We ran HSE06 on r2SCAN geometries on a Zn atom (bonded to 4 O; 2.48 Å from the defect) at an O vacancy (charge +2; the missing O was bonded to 1 In and 3 Zn; nearest metals Zn at 2.3 Å, Zn at 2.3 Å, Zn at 2.5 Å, In at 2.5 Å and Zn at 3.1 Å) in amorphous In-Zn oxide (In:Zn = 1:3) (remark: such values missed their lab check; a learned potential made the glass; includes a lasting rearrangement of the glass) and found that its quadrupole coupling C_Q of ⁶⁷Zn is 39.4 MHz. We ran HSE06 on r2SCAN geometries on a Zn atom (bonded to 5 O; 3.86 Å from the defect) at an O vacancy holding one H (charge -1; as H on metal; the missing O was bonded to 1 In, 1 Ga and 2 Zn; nearest metals Ga at 1.7 Å, Zn at 1.9 Å, Zn at 1.9 Å, In at 2.6 Å and Ga at 3.2 Å) in amorphous InGaZnO_x (In/Ga/Zn molar ratio 4/2/3) (remark: such values missed their lab check; a learned potential made the glass; metals trap two of the electrons, and in HSE06 such forms are almost never as stable as charge +1; the sign means little, as η is near 1) and found that its quadrupole coupling C_Q of ⁶⁷Zn is 8.1 MHz.